{"compound": "Cu on Si's site near the interface of pseudomorphic Si0.75Ge0.25 on Si(001)", "system": "d = 2.0 Å from interface 1 into Si0.75Ge0.25, NN: 4 Si", "method": "TASK", "remark": "one site in one model", "effective electron correlation energy, U_eff, of the defect in charge state 0 [eV]": 0.25, "effective electron correlation energy, U_eff, of the defect in charge state -1 [eV]": 0.55, "effective electron correlation energy, U_eff, of the defect in charge state -2 [eV]": 0.34}
{"compound": "amorphous indium zinc oxide with an atomic In:Zn ratio of 5:1", "system": "O atom (bonded to 3 In; 3.78 Å from the defect) at interstitial H (charge +1; as a hydroxyl; nearest metals In at 2.4 Å, In at 2.6 Å, Zn at 2.8 Å, In at 2.8 Å and In at 2.8 Å)", "method": "LAK on r²SCAN geometries", "remark": "such values missed their lab check; a learned potential made the glass", "¹⁷O C_Q [MHz]": 4.85}
{"compound": "zincblende Zn0.67Mg0.33O with 8.33% Ca cation substitution", "system": "cell and ions relaxed to zero stress, single Zn28Mg16Ca4O48 SQS cell", "method": "r²SCAN+rVV10", "average Bader charge of Zn [e]": 1.26, "average Bader charge of Mg [e]": 1.73, "average Bader charge of Ca [e]": 1.52, "average Bader charge of O [e]": -1.44}
{"compound": "amorphous gallium zinc oxide with an atomic Ga:Zn ratio of 1:1", "system": "O atom (neighbours Ga at 1.88 Å (which has 4 O), Zn at 2.01 Å (4 O), Zn at 2.04 Å (4 O), Zn at 2.07 Å (4 O); 3.14 Å from the defect) at an O vacancy (charge +2; the missing O was bonded to 2 Ga and 1 Zn; nearest metals Ga at 3.0 Å, Zn at 3.0 Å, Ga at 3.0 Å, Ga at 3.0 Å and Ga at 3.7 Å), 1 eV broadening applied, energy calibrant: measured ZnO peak", "method": "r²SCAN with a full core hole", "remark": "not checked against measurements; a learned potential made the glass; includes a lasting rearrangement of the glass", "O K-edge XAS peak cross-section (1st of 3 peaks) [Mb]": 1.24, "oxygen K-edge photoabsorption cross section at peak 2 of 3 [Mb]": 0.40, "photoabsorption cross-section σ at the 3rd of 3 O K-edge peaks [Mb]": 0.39}
{"compound": "PdSi", "space_group": "Pnma", "system": "suspended (001)-oriented film, 0.61 nm in thickness,, slab of 8 atomic planes cleaved to leave Si 0.73 Å above the underlying Pd plane on each face, conduction along [100] at 300 K", "method": "PBEsol on rescaled r²SCAN geometries", "remark": "not checked against measurements", "conductance per unit width in the ballistic limit (Fermi energy shifted by -0.2 eV) [G₀/nm]": 3.16, "conductance per unit width in the ballistic limit (Fermi energy shifted by -0.1 eV) [G₀/nm]": 2.83, "conductance per unit width in the ballistic limit (Fermi energy shifted by +0.1 eV) [G₀/nm]": 3.80, "conductance per unit width in the ballistic limit (Fermi energy shifted by +0.2 eV) [G₀/nm]": 3.74}
{"compound": "Ru2Al3", "space_group": "I4/mmm", "system": "suspended (110)-oriented film, 0.87 nm in thickness,, 4-layer slab at 300 K, current in the [1-1-1] direction", "method": "PBEsol + non-self-consistent spin-orbit coupling on rescaled r²SCAN geometries", "remark": "not checked against measurements", "conductance per unit width in the ballistic limit (Fermi energy shifted by -0.2 eV) [G₀/nm]": 5.11, "conductance per unit width in the ballistic limit (Fermi energy shifted by -0.1 eV) [G₀/nm]": 4.84, "conductance per unit width in the ballistic limit (Fermi energy shifted by +0.1 eV) [G₀/nm]": 4.74, "conductance per unit width in the ballistic limit (Fermi energy shifted by +0.2 eV) [G₀/nm]": 4.32}
{"compound": "InGaAs2", "system": "recoiling Ga atom, CuAu-ordered zinc blende structure, bonded to 4 As, 144-atom cell at 0 K, kicked about 3° off [111], 5° from pointing at a bonded neighbour, on a line that passes 0.2 Å from the As atom 2.5 Å ahead, one trajectory after a recoil of 13.1 eV", "method": "r²SCAN molecular dynamics", "number of surviving As vacancies": 0.00, "number of surviving Ga vacancies": 0.00, "number of surviving In vacancies": 0.00, "number of displaced atoms remaining (interstitial, off-site or antisite)": 2, "number of atoms that replaced another atom of the same element": 1, "final distance of the primary recoil atom from its original lattice site [Å]": 0.2}
{"compound": "2-atom Pd nanocluster on β-Si3N4(10-10) whose surface holds 4.5 NH2 and 4.5 NH per nm²", "system": "most stable configuration found, no reaction with the surface", "method": "DFT (PBEsol)", "remark": "the same calculation in r2SCAN+rVV10 missed its lab check", "ΔE per atom relative to bulk metal [eV]": 2.20, "average binding energy per atom of the supported cluster, free-atom reference (positive = bound) [eV]": 2.24}